DFT results

monoclinic Lu4Co2Sn5 in C2/m, no. 12 / BLYP (remark: doubtful: it includes the strain energy of another functional's geometry) / formation energy: -0.26 eV per atom
tetragonal Ti4Pd4Zn in I4/mmm, no. 139 / MS0 (remark: doubtful: it includes the strain energy of another functional's geometry) / formation energy: -0.55 eV per atom
monoclinic In2Al in C2/c, no. 15 / PET-MAD-S 1.6 (machine-learned potential) (remark: doubtful) / formation energy: 0.07 eV per atom
monoclinic KV2Br3Cl3 in Cm, no. 8 / PBEsol / formation energy: -1.35 eV per atom
cubic ordered Ti3Te0.5Se0.5 in Pm-3, no. 200 / RPA@r²SCAN / formation energy: -0.34 eV per atom
tetragonal Mg6AgAl in I4/mmm, no. 139 / r2SCAN / formation energy: -0.02 eV per atom
monoclinic HfTi4C2N3 in C2/m, no. 12 / r²SCAN+SOC (remark: doubtful: it includes the strain energy of another functional's geometry) / formation energy: -1.61 eV per atom
monoclinic Cr4Fe in C2/m, no. 12 / PBEsol / formation energy: 0.05 eV per atom
rhombohedral Cs5AuAs2 in R-3m, no. 166 / PET-OMAD-S (machine-learned potential) / formation energy: -0.42 eV per atom
orthorhombic BaEuCu2Ga4 in Amm2, no. 38 / PBEsol / formation energy: -0.39 eV per atom
monoclinic SnBiSe3 in P21/m, no. 11 / r²SCAN+SOC (remark: doubtful: it includes the strain energy of another functional's geometry) / formation energy: -0.32 eV per atom
Sc2NS in P63/mmc / optPBE-vdW (remark: doubtful: it includes the strain energy of another functional's geometry) / formation energy: -2.05 eV per atom
hexagonal PdNiGe in P-62m, no. 189 / PBEsol / formation energy: -0.48 eV per atom
monoclinic Hf2PtAu in P21/m, no. 11 / r²SCAN-L (remark: doubtful: it includes the strain energy of another functional's geometry) / formation energy: -0.78 eV per atom
hexagonal BaPd2Ge in P63/mmc, no. 194 / r²SCAN+D3(BJ)+SOC (remark: doubtful: it includes the strain energy of another functional's geometry) / formation energy: -0.66 eV per atom
HoFe3BC in P63/mmc / r2SCAN / formation energy: -0.04 eV per atom